Calculated properties

HSE run on La2Ta2O5Se2 (I4/mmm), (101) facet, film thickness 12.0 Å finished: calculated bandgap energy = 0.00 eV
HSE12 run on lanthanum zinc oxide La4Zn2O (I4/mmm) finished: calculated bandgap energy = 0.00 eV
GGA-PBEsol run on Pt4Cu5 (I4/mmm), (100) surface, 7.9 Å film finished: calculated bandgap energy = 0.00 eV
HISS run on tungsten tin sulfide WSnS4 (Pmmn), free-standing 2D crystal, number of layers: 1 finished: calculated bandgap energy = 0.00 eV